First-principles data

Formula & Case & Functional & Remark & Quadrupole coupling C_Q of ¹⁷O [MHz] \\
\hline
amorphous-phase InGaZnO$_4$ & O atom (bonded to 1 In and 2 Ga at 1.84 to 2.21 Å), non-defective cell, melt-quench realization 8 & HSE06 on r²SCAN geometries & such values missed their lab check; a learned potential made the glass & 6.49 \\